## LaCu₂Ge₂ (I4/mmm, #139)
DFT (r2SCAN) results
interband ε2 averaged over 800–2500 nm: 20

## Zr₄CS (C2/m, #12)
DFT (r2SCAN) results
interband ε2 averaged over 800–2500 nm: 30